RPBE on r²SCAN geometries run on TiAlN2 (titanium aluminum nitride) (space group I4_1/amd), Rh diffusion via vacancies, alloy with ordered site occupancy, diffusing atom at a N lattice site, forming a pair with a missing N atom (remark: the same calculation in r2SCAN missed its lab check; diffusion in real samples may be far faster) finished: activation energy of diffusion with equilibrium vacancies (against N2) = 5.48 eV
optB86b-vdW on r²SCAN geometries run on WC (tungsten carbide) (space group P-6m2), Bi diffusion via vacancies, W-site species + V_W pair, chemical-potential range cut off by elemental precipitation or spontaneous vacancies, stability against other compounds not imposed (remark: the same calculation in r2SCAN missed its lab check; diffusion in real samples may be far faster) finished: activation energy of diffusion with equilibrium vacancies (W-rich) = 9.73 eV, activation energy of diffusion with equilibrium vacancies (C-rich) = 9.23 eV